Simulation summary

- Cu2CdGeSe4 (001) with a Zn2SnO4 (010) [spinel (110)] overlayer: r2SCAN+rVV10 work of interfacial separation 0.66 J/m^2, d_min (film–substrate) 1.94 Å, interface dipole potential step ΔV 0.36 eV
- Ag2SeO4 (111) with a NbAs (103) overlayer: r2SCAN+rVV10 (remark: this method failed a lab check: work of separation) work of interfacial separation 1.13 J/m^2
- Al5C3N (0001) with a RbMnF3 (111) overlayer: r2SCAN+rVV10 work of interfacial separation 1.01 J/m^2, d_min (film–substrate) 1.75 Å, interface dipole potential step ΔV 1.41 eV
- La2SiO5 (100) with a TmAu (110) overlayer: r2SCAN+rVV10 (remark: this method failed a lab check: work of separation) work of interfacial separation 1.31 J/m^2
- Cu2HgSiS4 (010) with a Ra (111) overlayer: r2SCAN+rVV10 (remark: this method failed a lab check: work of separation) work of interfacial separation 2.02 J/m^2
- InSb (110) with a Ta2Si (211) overlayer: r2SCAN+rVV10 (remark: this method failed a lab check: work of separation) work of interfacial separation 1.81 J/m^2
- Pm-3m ScPt3(111) on R-3m Bi2Te2S(0001): r2SCAN+rVV10 (remark: this method failed a lab check: work of separation) work of interfacial separation 1.24 J/m^2
- InSb (110) with a LaCu2 (10-10) overlayer: r2SCAN+rVV10 (remark: this method failed a lab check: work of separation) work of interfacial separation 1.86 J/m^2